DFT results

We ran HSE06 on r2SCAN geometries on an In atom (neighbours O at 2.11, 2.12, 2.17, 2.21 and 2.31 Å; H at 1.91 Å; nearest metal Ga at 3.27 Å; 1.92 Å from the defect) at interstitial H (charge -1; as H on metal; nearest metals In at 1.9 Å, In at 2.0 Å, Zn at 2.2 Å, Ga at 3.2 Å and Zn at 3.3 Å) in low-density amorphous InGaZnO4 (5.53 g/cm³) (remark: such values missed their lab check, which had only other elements; a learned potential made the glass; usually not the lowest form at this charge) and found that its quadrupole coupling C_Q of ¹¹⁵In is 191 MHz and its field-gradient asymmetry η is 0.63.